Simulation summary

1. O6 Sb1 Y3 [#148]: MACE-MPA-0 (machine-learned potential) (remark: without LO-TO splitting) highest phonon wavenumber at q = 0 (without LO–TO splitting) 504 cm⁻¹
2. Pt5 Zn3 [#65], +2% uniaxial strain parallel to [001]: r²SCAN DOS within ~0.2 eV of EF 0.491 states/eV per atom, E_strained − E_unstrained 2.300 meV/atom, σ_uniaxial (tensile > 0) 2.762 GPa